Calculated properties

## SrRaAs₂ in P6̄m2
Boltzmann equation in r2SCAN+rVV10 results
mean phonon thermal conductivity κ_ph at 300 K calculated using r2SCAN with van der Waals corrections: 3.03 W m⁻¹ K⁻¹